First-principles data

PBEsol predicts that wurtzite ZnTe (at a pressure of 2 GPa) has a lowest Γ-point phonon frequency excluding acoustic modes (imaginary reported as negative) of 35.70 1/cm, a direction-averaged optical dielectric constant of 8.750 and a mean long-wavelength refractive index of 2.958. As measured, ZnTe (F-43m) at ambient pressure has an electronic permittivity of 7.3 (optical dielectric constant) and a refractive index of 2.7 (n_infinity, electronic long-wavelength limit). PET-OMat-S (machine-learned potential) predicts that Co3Pd3Ni2 (Pmm2) has a lowest Γ-point phonon frequency excluding acoustic modes (imaginary reported as negative) of 59.72 1/cm. PET-OMAD-S (machine-learned potential) gives InBGaAl2As5 (R3m) a lowest Γ-point phonon frequency excluding acoustic modes (imaginary reported as negative) of 35.42 1/cm. SevenNet-0 (machine-learned potential) predicts that a sheet of GeSSe has a lowest Γ-point phonon frequency excluding acoustic modes (imaginary reported as negative) of 98.35 1/cm. PET-OMAD-S (machine-learned potential) gives SnNbGe2 (P3m1) a lowest Γ-point phonon frequency excluding acoustic modes (imaginary reported as negative) of 12.22 1/cm. PBE predicts that InGaS3 (P6_3/mmc) has a lowest Γ-point phonon frequency excluding acoustic modes (imaginary reported as negative) of -127.4 1/cm. PBEsol predicts that a sheet of GeS (under an in-plane biaxial strain of +1.5%) has a lowest Γ-point phonon frequency excluding acoustic modes (imaginary reported as negative) of 83.87 1/cm. PET-OMAD-S (machine-learned potential) predicts that TiIn (P4/mmm) has a lowest Γ-point phonon frequency excluding acoustic modes (imaginary reported as negative) of 168.4 1/cm. PBEsol gives a sheet of ZrS2 (under an in-plane biaxial strain of +0.75%) a lowest Γ-point phonon frequency excluding acoustic modes (imaginary reported as negative) of 156.6 1/cm. PBEsol gives Cs2NaAlCl6 (Fm-3m) a lowest Γ-point phonon frequency excluding acoustic modes (imaginary reported as negative) of 51.67 1/cm, a direction-averaged optical dielectric constant of 2.942, a mean long-wavelength refractive index of 1.715 and a ne − no of 0.000. MACE-MPA-0 (machine-learned potential) gives Hf3Zr4Sn (Pmm2) a lowest Γ-point phonon frequency excluding acoustic modes (imaginary reported as negative) of 43.87 1/cm. LDA predicts that 2H-CuScO2 (P6_3/mmc) (in the CuInO2 lattice) has a lowest Γ-point phonon frequency excluding acoustic modes (imaginary reported as negative) of 65.03 1/cm. LDA predicts that dhcp Cu (+1.5% strain along [11-20], no Poisson relaxation) has a lowest Γ-point phonon frequency excluding acoustic modes (imaginary reported as negative) of 82.84 1/cm. PBEsol gives Sc2ZnPb (P4/mmm) (+4.5% uniaxial strain along [100], other dimensions held) a lowest Γ-point phonon frequency excluding acoustic modes (imaginary reported as negative) of 79.17 1/cm. PBEsol gives ordered In0.4Al0.6P (Imm2) (-2% (100) biaxial strain) a lowest Γ-point phonon frequency excluding acoustic modes (imaginary reported as negative) of 58.96 1/cm. PBEsol gives CaHfS3 (P3m1) a lowest Γ-point phonon frequency excluding acoustic modes (imaginary reported as negative) of 101.5 1/cm. PBEsol predicts that A7 Sb (-1% (0001) biaxial strain) has a lowest Γ-point phonon frequency excluding acoustic modes (imaginary reported as negative) of 97.69 1/cm. PBEsol predicts that Ba2TiSnO6 (Amm2) has a lowest Γ-point phonon frequency excluding acoustic modes (imaginary reported as negative) of 95.03 1/cm, a direction-averaged optical dielectric constant of 5.116 and a mean long-wavelength refractive index of 2.262. PET-OMat-S (machine-learned potential) gives ZrNbAg2 (Amm2) a lowest Γ-point phonon frequency excluding acoustic modes (imaginary reported as negative) of 55.42 1/cm. PET-OMat-S (machine-learned potential) gives ordered In0.375Ga0.5Al0.125As (Pm) a lowest Γ-point phonon frequency excluding acoustic modes (imaginary reported as negative) of 36.99 1/cm. BLYP gives Cd3ZnN (Pm-3m) a lowest Γ-point phonon frequency excluding acoustic modes (imaginary reported as negative) of -27.77 1/cm. LDA gives SnZnTe2 (P-6m2) a lowest Γ-point phonon frequency excluding acoustic modes (imaginary reported as negative) of -29.38 1/cm. PET-OMAD-S (machine-learned potential) predicts that YSi3 (Pm-3m) (at a pressure of 10 GPa) has a lowest Γ-point phonon frequency excluding acoustic modes (imaginary reported as negative) of -39.05 1/cm. PBEsol predicts that K2Ag2SeTe (P4mm) (+2% biaxial strain in the (001) plane, other dimensions held) has a lowest Γ-point phonon frequency excluding acoustic modes (imaginary reported as negative) of 10.50 1/cm. PBEsol gives rock-salt ZrN (Fm-3m) (+2% biaxial strain in the (001) plane) a lowest Γ-point phonon frequency excluding acoustic modes (imaginary reported as negative) of 445.8 1/cm. PBE gives LiGaS2 (P3m1) a lowest Γ-point phonon frequency excluding acoustic modes (imaginary reported as negative) of 79.68 1/cm. SevenNet-0 (machine-learned potential) predicts that HfZr3S8 (P-42m) has a lowest Γ-point phonon frequency excluding acoustic modes (imaginary reported as negative) of 73.31 1/cm. PET-MAD-S 1.6 (machine-learned potential) gives B2 AuCd ((001) plane strained biaxially by +2.4%, remaining dimensions unchanged) a lowest Γ-point phonon frequency excluding acoustic modes (imaginary reported as negative) of 91.94 1/cm. PBEsol predicts that ordered In0.5Ga0.5Sb (P3m1) ((0001) plane strained biaxially by +2%, remaining dimensions unchanged) has a lowest Γ-point phonon frequency excluding acoustic modes (imaginary reported as negative) of 32.25 1/cm. PET-OMAD-S (machine-learned potential) predicts that Y3Sc2AlN6 (P3m1) has a lowest Γ-point phonon frequency excluding acoustic modes (imaginary reported as negative) of 86.49 1/cm. SevenNet-0+D3(BJ) (machine-learned potential) gives ordered Ga0.5Al0.5As (P3m1) (+2% (0001) biaxial strain) a lowest Γ-point phonon frequency excluding acoustic modes (imaginary reported as negative) of 72.61 1/cm. LDA gives hexagonal diamond Si (+4.5% (0001) biaxial strain) a lowest Γ-point phonon frequency excluding acoustic modes (imaginary reported as negative) of 90.47 1/cm.